Calculated properties

At the r2SCAN on r2SCAN+rVV10 geometries level, an N atom (in C6H19HfN4; bonded to 2 H and N, and to Si of the surface) of the adsorbed product of the step O-Hf(NEtMe)3* + N2H4 → O-Hf(NEtMe)2(NHNH2)* + HNEtMe (earlier: Hf(NEtMe)4 binds at O-H and loses NEtMe as HNEtMe) on α-cristobalite SiO2(101) surface with 4.9 single silanol groups per nm² (θ = 0.61 nm⁻²) (remark: the product may have lower forms) shows a net Bader charge of the nitrogen atom in the ground state of -0.90 e, a Bader charge of N with the core hole (hole charge included) of -0.99 e and an increase in the adsorbate's Bader electron population with the core hole (an overestimate of the charge transfer) of 0.15.